Computed values

formula	space group	case	theory	remark	result
tetragonal RuSi2	P4/mmm	-	DFT-PBEsol	-	softest optical mode frequency at q = 0 (negative if unstable) 212.0 1/cm
monoclinic SOCl2	P21/m	at 1 GPa	r²SCAN+D3(BJ)	without LO-TO splitting	highest optical phonon frequency at Γ 1246 1/cm
orthorhombic RuSbAs	Pmn21	-	DFT-PBEsol	-	compression modulus 147 GPa
YTiCu2	P4/mmm	on the lattice of YTiRu2	DFT-HSE06	-	total magnetic moment per atom 0.32 μ_B/atom
tetragonal Ni6AlAs	P4/mmm	-	PET-OMat-S (machine-learned potential)	-	c44 104.6 GPa; Poisson's ratio (Hill) 0.297; longitudinal sound velocity vl (polycrystalline) 5.992 km s⁻¹; polycrystalline transverse sound velocity 3.218 km s⁻¹; ΘD (elastic) 476.4 K
monoclinic Ca3Tl3SeS2Cl3	Cm	-	HSE06+BSE	-	589 nm refractive index with excitonic contributions included 2.520
orthorhombic Ta3TiCo2	Fmm2	-	DFT-r2SCAN	-	volume 15.1 A^3/atom
LaMn2Ga2	I4/mmm	-	DFT-r2SCAN	not the ground state	DOS within ~0.2 eV of EF 0.593 states/eV per atom; spin polarization near the Fermi level 16.60 %; maximum site-projected spin moment 3.996 Bohr magnetons